With rev-vdW-DF2, we obtain for an ordered monolayer of the phosphonic acid C6H7O3P (R-PO(OH)2 → RPO3H* + ½ H2, R = phenyl) on bare Al(111) (4.84 molecules per nm², 2 per cell) an average number of bonds anchoring the adsorbate to the surface of 2 per molecule and an average length of the bonds between the molecule's oxygen and surface aluminum of 1.96 Å.
Calculations on a Zn atom (bonded to 4 O; 3.84 Å from the defect) at an O vacancy (charge 0; the missing O was bonded to 1 Ga and 2 Zn; nearest metals Zn at 1.6 Å, Zn at 1.6 Å, Ga at 2.4 Å, Zn at 2.7 Å and Zn at 2.8 Å) in a-Ga-Zn-O (cation ratio Ga:Zn = 1:5) with LAK on r²SCAN geometries (remark: such values missed their lab check; a learned potential made the glass) yield a ⁶⁷Zn NMR quadrupolar coupling parameter C_Q of 14.5 MHz.
With r²SCAN+rVV10 on rev-vdW-DF2 geometries, we obtain for an ordered monolayer of the thiol C2H6S (R-SH → RS* + H*, R = ethyl, H* on a surface anion) on adsorbate-free GaN(101̄0) (grafting density 4.06 molecules/nm², 2 per simulation cell) (remark: this kind of calculation missed its lab check; such changes were mostly too negative) a ΔΦ (vacuum level shift, no band bending) of -0.85 eV.
With PBEsol ΔSCF on r²SCAN+rVV10 geometries, we obtain for a surface Ru atom (bonded to 9 Ru, and to I of the adsorbate; 1.2 Å below the adsorbate-free surface's top heavy atom; one of 3 alike) beside intact adsorbed SiI4 on O(2×2)/Ru(0001) surface with hcp-site O at 1/4 ML coverage (surface concentration Γ = 0.99 nm⁻²) (remark: its lab check passed, but had no case like this; at best metastable, as a reacted form is lower) an E_B(Ru 3d5/2) (E_F = 0, calibrated to one experimental line) of 279.68 eV and a binding energy offset of the ruthenium 3d5/2 photoemission peak from the substrate's own peak of -0.31 eV.
Calculations on Zn on Al's site (charge -1; 5.2 Å into the amorphous Al2O3 from the interface; nearest its centre are Zn at 0.0 Å, O at 1.9 Å and O at 1.9 Å) in a stack of amorphous InGaZn₄O₇ capped with amorphous Al₂O₃ with PBEsol on HSE06 geometries (remark: atoms' shifts narrowly missed their lab check; one small model of the interface) yield a defect-induced initial-state O 1s binding-energy shift for one atom 3.5 Å from the defect center (lower-valued of 2 site types at that distance) of -0.38 eV and an initial-state O 1s core-electron binding energy shift (ΔCEBE) induced by the defect on one atom lying 3.5 Å from its centre, the higher in value of 2 classes at that radius of -0.26 eV.
With DFT (r2SCAN), we obtain for an O atom (bonded to 3 In and 1 Ga; to 3 In without the defect; 3.01 Å from the defect) at interstitial H (charge -1; as H on metal; nearest metals Zn at 1.6 Å, In at 1.9 Å, In at 3.1 Å, In at 3.3 Å and Zn at 3.5 Å) in amorphous indium gallium zinc oxide with an atomic ratio of In:Ga:Zn = 2:1:3 (remark: not checked against measurements; a learned potential made the glass; usually not the lowest form at this charge; without the cell's charged background, about 0.2 eV higher per unit of positive charge; with the core hole its sign may differ) an initial-state chemical shift of the O 1s binding energy from its mean in the defect-free film of -0.14 eV and an O 1s binding energy shift in the initial-state approximation, relative to the same atom without the defect of -0.11 eV.
Calculations on Pb on Al's site in α-Al2O3 [R-3c] (net spin 0 μB at charge +1 and 1 μB at charge 0) with hybrid DFT (HSE06) yield a configuration-coordinate difference ΔQ between the q = +1 and q = 0 equilibrium geometries of 2.87 amu^½ Å and a maximum atomic displacement between charge states +1 and 0 of 0.17 Å.
With r²SCAN+rVV10, we obtain for one Cd atom on free-standing nanoporous graphene with a F-terminated one-ring pore (6 C atoms removed, 6 rim atoms each bonded to one F) (relaxed adsorption geometry) a Bader partial charge of cadmium of 0.04 e, a Hirshfeld magnetic moment of Cd of 0.00 μB, a total spin magnetic moment of 0.0 μB and a minimum Cd–F distance of 3.31 Å.